monoclinic HfO₂ [P2₁/c, #14], Ti–S defect pair (Ti_Hf–S_O), charge -1, spin 1/2, on the O site with 3 Hf at a mean 2.08 Å, about C1 symmetry, nucleus: Ti with 5 O at 1.91 to 2.20 Å and 1 S at 2.31 Å, part of the defect and with the most spin
functional: HSE06
remark: transition-metal guests' couplings missed their lab check; the orbital term is left out, and may be large
axial component of the ⁴⁷Ti hyperfine tensor, (A∥ − a_iso)/2: 16.7 MHz

rutile TiO₂ [P4₂/mnm, #136], H–Ga defect pair (Hᵢ–Ga_Ti), charge -1, spin 1/2, about C1 symmetry, nucleus: Ti with 6 O at 1.95 to 2.04 Å, with the most spin
functional: PBEsol on HSE06 geometries
remark: hardly checked against measurements for such a metal; the orbital term is left out, and may be large
axial component of the ⁴⁷Ti hyperfine tensor, (A∥ − a_iso)/2: 6.35 MHz

tetragonal SrTiO3 [I4/mcm], Re on Ti's site, charge 0, spin 3/2, about C4h symmetry, nucleus: Ti with 6 O at 1.93 to 1.96 Å, 3.92 Å from the atom with the most spin, mean of 6 alike
functional: DD-PBE0 on HSE06 geometries
remark: hardly checked against measurements for such a metal; some of the distortion may be the host's own; the orbital term is left out, and may be large
axial component of the ⁴⁷Ti hyperfine tensor, (A∥ − a_iso)/2: -0.15 MHz

AlN, Ti–Si defect pair (Ti_Al–Si_Al), charge -1, spin 3/2, about C1 symmetry, nucleus: Ti with 4 N at 2.07 to 2.24 Å, part of the defect and with the most spin
functional: DD-PBE0 on HSE06 geometries
remark: transition-metal guests' couplings missed their lab check; the orbital term is left out, and may be large
axial component of the ⁴⁷Ti hyperfine tensor, (A∥ − a_iso)/2: -1.82 MHz